Calculated properties

- cubic La₂RuSbO₆ (space group Fm3̄m, #225): SevenNet-0 (machine-learned potential) lowest optical-branch frequency at the BZ center (negative for an imaginary mode) -275.3 cm⁻¹
- AgIn (space group P3m1), +1.6% uniaxial strain along [0001]: SCAN mean atomic volume 20.8 Å³/atom
- tetragonal ZnSnO₂ (space group I4mm, #107): PBEsol+D3(BJ) formation enthalpy -1.36 eV atom⁻¹
- In₂Ga₂SSe₃, freestanding sheet, strained -0.75% along both in-plane axes: HSE06@PBE (remark: doubtful) electron affinity 3.78 eV